GGA-PBEsol predicts that BeMnS₂ [I4̄2d] (under an applied pressure of 1.5 GPa) has a magnetic moment per atom of 0.00 Bohr magnetons per atom.

r2SCAN+D3(BJ) gives HfSe₄Sn [C2/m] (constrained to the HfSnS₄ lattice) (remark: doubtful) an average DOS within approximately ±0.2 eV of the Fermi level of 0.162 states/eV per atom.

HSE06+D3 gives CCl₃F₃Si [C2/m] (under an applied pressure of 1 GPa) (remark: without LO-TO splitting) a maximum zone-center phonon frequency (no LO-TO splitting) of 1225 cm-1.

LDA+U gives Cs2UO2Cl4 [C2/m] (+2.25% biaxial strain in the (001) plane) (remark: doubtful) a hole effective mass (harmonic mean over directions) of 4.119 m₀.